crystal & system & functional & remark & dissociation energy at 0 K [eV] \\
\hline
gas-phase dissociation nPrOH⁺ → CH2CH2OH⁺ (rearranged) + CH3 & parent molecule: 1-propanol & ωB97M-V//ωB97X-D3(BJ) & not checked against measurements & 0.35 \\